Simulation summary

## niobium subcarbide [P-3m1], uniaxial strain ε = -1.2% along [0001]
DFT (PBEsol) results
remark: without LO-TO splitting
top zone-centre optical mode: 637 1/cm